{"formula": "N_O in amorphous In-Zn oxide (In:Zn = 1:1)", "case": "O site with Zn–O bonds of 1.95 and 2.08 Å and In–O bonds of 2.07 and 2.14 Å before substitution", "xc": "r²SCAN", "remark": "a learned potential made the glass; not checked against measurements, and a related check on crystals missed; one site in one model", "ΔE_rxn of O vacancy filling (½N₂ reference, charge 0 → -1, E_F = E_C, negative when favored) [eV]": 0.78, "ΔE_rxn of O vacancy filling (½N₂ reference, charge +2 → -1, E_F = E_C, negative when favored) [eV]": 1.13}
{"formula": "F occupying the oxygen site in amorphous 1:1:2 In-Ga-Zn oxide", "case": "on a host O site, original nearest neighbours Ga (1.84 Å), Ga (1.88 Å) and Zn (1.97 Å)", "xc": "DD-PBE0", "remark": "a learned potential made the glass; not checked against measurements; one site in one model; includes a lasting rearrangement of the glass", "ΔE_rxn of O vacancy filling (½F₂ reference, charge 0 → +1, E_F = E_C, negative when favored) [eV]": -4.32, "ΔE_rxn of O vacancy filling (½F₂ reference, charge +2 → +1, E_F = E_C, negative when favored) [eV]": -4.37}
{"formula": "N occupying the oxygen site in amorphous 1:2:1 In-Ga-Zn oxide", "case": "on a host O site, original nearest neighbours Ga (1.82 Å), Ga (1.90 Å) and In (2.20 Å)", "xc": "DD-PBE0", "remark": "a learned potential made the glass; not checked against measurements, and a related check on crystals missed; one site in one model", "ΔE_rxn of O vacancy filling (½N₂ reference, charge 0 → -1, E_F = E_C, negative when favored) [eV]": -0.38, "ΔE_rxn of O vacancy filling (½N₂ reference, charge +2 → -1, E_F = E_C, negative when favored) [eV]": -1.28}
{"formula": "Cl occupying the oxygen site in amorphous 2:3:1 In-Ga-Zn oxide", "case": "O site originally coordinated by Ga (1.83 Å) and two In (2.01 and 2.33 Å)", "xc": "HISS", "remark": "a learned potential made the glass; not checked against measurements; one site in one model", "ΔE_rxn of O vacancy filling (½Cl₂ reference, charge 0 → +1, E_F = E_C, negative when favored) [eV]": -0.20, "ΔE_rxn of O vacancy filling (½Cl₂ reference, charge +2 → +1, E_F = E_C, negative when favored) [eV]": -2.66}
{"formula": "substitutional nitrogen impurity (N_O) in low-density (5.24 g cm⁻³) amorphous InGaZnO₄", "case": "O site originally coordinated by Ga (1.87 Å) and two In (2.11 and 2.15 Å)", "xc": "DD-PBE0", "remark": "a learned potential made the glass; not checked against measurements, and a related check on crystals missed; one site in one model", "ΔE_rxn of O vacancy filling (½N₂ reference, charge 0 → -1, E_F = E_C, negative when favored) [eV]": -0.64, "ΔE_rxn of O vacancy filling (½N₂ reference, charge +2 → -1, E_F = E_C, negative when favored) [eV]": -2.32}
{"formula": "F on O's site in amorphous In-Ga-Zn oxide (In:Ga:Zn = 3:1:1)", "case": "at an O site originally bonded to Ga at 1.85 Å, Ga at 1.95 Å, In at 2.16 Å", "xc": "r²SCAN", "remark": "a learned potential made the glass; not checked against measurements; one site in one model", "ΔE_rxn of O vacancy filling (½F₂ reference, charge 0 → +1, E_F = E_C, negative when favored) [eV]": -5.97, "ΔE_rxn of O vacancy filling (½F₂ reference, charge +2 → +1, E_F = E_C, negative when favored) [eV]": -3.34}
{"formula": "substitutional N at the O site in amorphous In₂O₃", "case": "O site originally coordinated by four In atoms at 2.15, 2.17, 2.20 and 2.33 Å", "xc": "r²SCAN", "remark": "a learned potential made the glass; not checked against measurements, and a related check on crystals missed; one site in one model", "ΔE_rxn of O vacancy filling (½N₂ reference, charge 0 → -1, E_F = E_C, negative when favored) [eV]": 0.67, "ΔE_rxn of O vacancy filling (½N₂ reference, charge +2 → -1, E_F = E_C, negative when favored) [eV]": 1.39}
{"formula": "N occupying the oxygen site in amorphous 1:4:1 In-Ga-Zn oxide", "case": "on a host O site, original nearest neighbours Ga (1.83 Å), Ga (1.87 Å) and In (2.25 Å)", "xc": "DD-PBE0", "remark": "a learned potential made the glass; not checked against measurements, and a related check on crystals missed; one site in one model", "ΔE_rxn of O vacancy filling (½N₂ reference, charge 0 → -1, E_F = E_C, negative when favored) [eV]": -0.81, "ΔE_rxn of O vacancy filling (½N₂ reference, charge +2 → -1, E_F = E_C, negative when favored) [eV]": -2.61}
{"formula": "F occupying the oxygen site in amorphous 2:1:1 In-Ga-Zn oxide", "case": "average over sites", "xc": "DD-PBE0", "remark": "a learned potential made the glass; not checked against measurements", "ΔE_rxn of O vacancy filling (½F₂ reference, charge 0 → +1, E_F = E_C, negative when favored) [eV]": -4.09, "ΔE_rxn of O vacancy filling (½F₂ reference, charge +2 → +1, E_F = E_C, negative when favored) [eV]": -4.90}
{"formula": "Cl_O in amorphous In-Ga oxide (In:Ga = 1:1)", "case": "on a host O site, original nearest neighbours Ga (1.84 Å), Ga (1.84 Å) and In (2.18 Å)", "xc": "HSE", "remark": "a learned potential made the glass; not checked against measurements; one site in one model", "ΔE_rxn of O vacancy filling (½Cl₂ reference, charge 0 → +1, E_F = E_C, negative when favored) [eV]": -1.78, "ΔE_rxn of O vacancy filling (½Cl₂ reference, charge +2 → +1, E_F = E_C, negative when favored) [eV]": -1.50}
{"formula": "Cl occupying the oxygen site in amorphous 5:1:3 In-Ga-Zn oxide", "case": "O site with d(O–Zn) = 2.10 Å and d(O–In) = 2.10, 2.12, 2.33 Å in the defect-free cell", "xc": "HSE", "remark": "a learned potential made the glass; not checked against measurements; one site in one model", "ΔE_rxn of O vacancy filling (½Cl₂ reference, charge 0 → +1, E_F = E_C, negative when favored) [eV]": -1.85, "ΔE_rxn of O vacancy filling (½Cl₂ reference, charge +2 → +1, E_F = E_C, negative when favored) [eV]": -1.41}
{"formula": "F_O in amorphous In-Zn oxide (In:Zn = 1:2)", "case": "O site, originally CN = 4 with r(Zn–O) = 1.96, 2.03 Å and r(In–O) = 2.06, 2.46 Å", "xc": "r²SCAN", "remark": "a learned potential made the glass; not checked against measurements; one site in one model", "ΔE_rxn of O vacancy filling (½F₂ reference, charge 0 → +1, E_F = E_C, negative when favored) [eV]": -4.22, "ΔE_rxn of O vacancy filling (½F₂ reference, charge +2 → +1, E_F = E_C, negative when favored) [eV]": -5.83}
{"formula": "N on O's site in amorphous In-Ga-Zn oxide (In:Ga:Zn = 2:1:3)", "case": "at an O site originally bonded to Zn at 1.88 Å, Zn at 1.92 Å, In at 2.04 Å", "xc": "HSE06 (relaxed in HSE06)", "remark": "a learned potential made the glass; not checked against measurements, and a related check on crystals missed; one site in one model", "ΔE_rxn of O vacancy filling (½N₂ reference, charge 0 → -1, E_F = E_C, negative when favored) [eV]": 1.21, "ΔE_rxn of O vacancy filling (½N₂ reference, charge +2 → -1, E_F = E_C, negative when favored) [eV]": 0.92}
{"formula": "substitutional F at the O site in amorphous Ga₂O₃", "case": "at an O site with original Ga–O bond lengths of 1.82, 1.87 and 2.16 Å", "xc": "DD-PBE0", "remark": "a learned potential made the glass; not checked against measurements; one site in one model", "ΔE_rxn of O vacancy filling (½F₂ reference, charge 0 → +1, E_F = E_C, negative when favored) [eV]": -3.31, "ΔE_rxn of O vacancy filling (½F₂ reference, charge +2 → +1, E_F = E_C, negative when favored) [eV]": -5.65}
{"formula": "F_O in amorphous In-Ga oxide (In:Ga = 2:1)", "case": "O site originally coordinated by Ga (1.90 Å) and two In (2.03 and 2.18 Å)", "xc": "HISS", "remark": "a learned potential made the glass; not checked against measurements; one site in one model", "ΔE_rxn of O vacancy filling (½F₂ reference, charge 0 → +1, E_F = E_C, negative when favored) [eV]": -4.68, "ΔE_rxn of O vacancy filling (½F₂ reference, charge +2 → +1, E_F = E_C, negative when favored) [eV]": -4.90}
{"formula": "F_O in amorphous In-Zn oxide (In:Zn = 5:1)", "case": "at an O site with original In–O bond lengths of 2.04, 2.11 and 2.15 Å", "xc": "HSE06 (relaxed in HSE06)", "remark": "a learned potential made the glass; not checked against measurements; one site in one model", "ΔE_rxn of O vacancy filling (½F₂ reference, charge 0 → +1, E_F = E_C, negative when favored) [eV]": -4.76, "ΔE_rxn of O vacancy filling (½F₂ reference, charge +2 → +1, E_F = E_C, negative when favored) [eV]": -4.27}